BAlPSb (space group I212121) was studied in HSE06 (remark: doubtful: it includes the strain energy of another functional's geometry), where its ΔH_f equals 0.0 eV per atom. Fe6PtPd (space group Fm-3m) (+1.5% uniaxial strain along [001]) was studied in GGA-PBEsol, where its net spin moment equals 2.1 μB per atom. Within BLYP, Ru3GaC (space group Pm-3m) (on the lattice of Co3GaC) is found to have a mean density of states in a window of roughly ±0.2 eV centred on E_F of 0.783 states/eV per atom. C4H10F4GeS2 (space group P21/c) (at 6 GPa) was studied in HSE06+D3(BJ), where its min. optical phonon freq. at Γ (imag. as negative) equals 13.62 cm-1.